First-principles data

DFT-r2SCAN predicts that C incorporated on the N sublattice (next to 3 In and 1 Sc) in trigonal InN₂Sc in #156 (1 out of 18) has a unit-cell edge length a of 3.565 Å, a c lattice constant of 5.453 Å, an avg. dopant–NN distance (4 neighbors) of 2.188 Å and a relative change in volume per atom of 0.482 %.

DFT-PBEsol predicts that Cu incorporated on the Ni sublattice (next to 7 Fe and 5 Ni) in orthorhombic FeNi in #69 (x_Cu = 12.5%) has a unit-cell edge length a of 4.936 Å, a unit cell dimension b of 7.027 Å, a c lattice constant of 10.00 Å, an avg. dopant–NN distance (12 neighbors) of 2.485 Å and a relative change in volume per atom of 0.335 %.